DFT results

HSE06 on r2SCAN geometries run on a-InGaZnO4, O vacancy (charge +1; the missing O was bonded to 1 In, 1 Ga and 2 Zn; nearest metals Ga at 1.9 Å, Zn at 2.3 Å, In at 2.4 Å, Zn at 2.4 Å and In at 3.6 Å) (remark: not checked against measurements; a learned potential made the glass; it may ionize in a larger cell; this form is never the stable one in HSE06) finished: second-moment width √M2 of the full In, Ga and H ESR hyperfine envelope = 100.5 mT, RMS field spread σB of the whole In, Ga and H EPR hyperfine pattern about its center of gravity (largest single-nucleus contribution excluded) = 21.8 mT, spin participation ratio (as a fraction of a cell of about 170 atoms) = 0.027
rev-vdW-DF2//r2SCAN+rVV10 run on amorphous SiO2 with 4.1 OH per nm², reaction O-H* + MoCl5 → O-MoCl4* + HCl at a full inhibitor layer of ethanol (bound by EtOH + OH* → C2H5O* + H2O; 3.4 per nm²), less one molecule per cell,, 1.45 nm² cell (remark: not checked against measurements; from a constrained structure, not a true saddle; one patch of a glass that a learned potential made; the slab has a lower form) finished: apparent activation energy relative to the separated reactants = -0.25 eV, activation energy from the adsorbed state = 0.69 eV, transition-state energy difference between the inhibited and uninhibited surfaces (inhibited − uninhibited, each at its best site) = 0.06 eV